Computed values

compound & symmetry & functional & magnetisation [T] & spin polarisation at Fermi level [%] \\
\hline
cubic SrAg3Rh4O12 & Im-3 & DFT (r2SCAN) & 0.041 & -55 \\